First-principles data

Task: estimate the HSE06 ΔSCF on r2SCAN+rVV10 geometries result for a C atom (bonded to H and 2 O) of intact adsorbed HCOOH on amorphous Al2O3 with 7.2 F per nm² (coverage 0.90 per nm²) (remark: its lab check passed, but had no case like this; one small patch, and a learned potential made the glass; the surface is metastable, as it has a lower form; less sure, as electrons probably drifted into a level that the hole pulls down).
Answer: C 1s core-level binding energy (CLBE, from the surface's pre-adsorption vacuum level, aligned to one measured peak) 297.05 eV

Task: estimate the HSE06 ΔSCF on r2SCAN+rVV10 geometries result for a C atom (in C6H18N3Si; bonded to 3 H and N; one of 6 alike) of the adsorbed product of the step O-H* + SiH(NMe2)3 → O-Si(NMe2)3* + H2 on OH-terminated α-cristobalite SiO₂(101) bearing 4.9 single Si–OH groups per square nanometer (adsorption density 0.61 nm⁻²) (remark: its lab check passed, but had no case like this; the product may have lower forms).
Answer: C 1s core-level binding energy (CLBE, from the surface's pre-adsorption vacuum level, aligned to one measured peak) 291.20 eV

Q: What does PBEsol ΔSCF on r2SCAN+rVV10 geometries give for a C atom (bonded to 2 H and 2 C; 3.0 Å above the adsorbate-free surface's top heavy atom) of intact adsorbed BuSH on bare Si(100), with buckled dimers (p(2×2)) (coverage 0.85 per nm²) (remark: its lab check passed, but had no case like this)?
A: The C 1s core-level binding energy (CLBE, from the surface's pre-adsorption vacuum level, aligned to one measured peak) is 290.42 eV.

Task: estimate the PBEsol ΔSCF on r2SCAN+rVV10 geometries result for a C atom (bonded to H and 2 C) of intact adsorbed acetylacetone (enol) on fluorinated (1̄11) facet of m-HfO₂ (θ_F = 18.3 nm⁻²) (adsorption density 0.76 nm⁻²) (remark: its lab check passed, but had no case like this; the surface is metastable, as it has a lower form; a bond of the surface opens).
Answer: C 1s core-level binding energy (CLBE, from the surface's pre-adsorption vacuum level, aligned to one measured peak) 291.95 eV

Task: estimate the r2SCAN ΔSCF on r2SCAN+rVV10 geometries result for a C atom (bonded to O and 2 C, and to Ru of the surface; C-O 1.39 Å, C-C 1.47 to 1.52 Å, C-surface Ru 2.19 Å) of intact adsorbed hexafluoroacetylacetone (enol) on clean (0001) surface of ruthenium (adsorption density 0.99 nm⁻²) (remark: its lab check passed, but had no case like this).
Answer: C 1s binding energy (referenced to the Fermi level, calibrated to one measured line) 285.23 eV

Q: What does RPBE ΔSCF on r2SCAN+rVV10 geometries give for a C atom (in C3H3N2; bonded to H, C and N; one of 2 alike) of reacted imidazole (split into C3H3N2 (on Mo) and H (on Mo)) on Mo(110), with half a layer of O in threefold hollows (2×1) (coverage 0.89 per nm²) (remark: its lab check passed, but had no case like this; other products may be lower)?
A: The C 1s binding energy (referenced to the Fermi level, calibrated to one measured line) is 285.13 eV.

Q: What does HSE06 ΔSCF on r2SCAN+rVV10 geometries give for a C atom (in C2H6Ga; bonded to 3 H and Ga; one of 2 alike) of the adsorbed product of the step N-H* + GaMe3 → N-GaMe2* + CH4 on β-Si₃N₄(0001) surface with 6.0 NH₂ and 6.0 NH groups per nm² (adsorption density 0.67 nm⁻²) (remark: its lab check passed, but had no case like this; the product may have lower forms)?
A: The C 1s core-level binding energy (CLBE, from the surface's pre-adsorption vacuum level, aligned to one measured peak) is 288.51 eV.

Q: What does PBEsol ΔSCF on r2SCAN+rVV10 geometries give for a C atom (bonded to 2 H and 2 C; one of 2 alike) of gaseous 3-hexyne (gas phase, single molecule)?
A: The carbon 1s ionisation energy referred to the vacuum level and calibrated against one measured line is 291.29 eV and the E_B(C 1s) − E_B(C 1s of C bonded to 4 H in gas-phase CH₄) is 0.45 eV.